{"compound": "a free-standing (001) film of 6 cation layers cut from polar orthorhombic (Pca21) HfO2", "system": "polar axis c, 1×2 cell, with 1 × (OH⁻ added on the positive face and H⁺ added on the negative face) per 52 Å² cell", "method": "HSE06 on r2SCAN+rVV10 geometries", "remark": "not checked against measurements; sensitive to the arrangement of H", "vacuum level (VL) offset of the +P face with respect to the −P face [eV]": 0.80}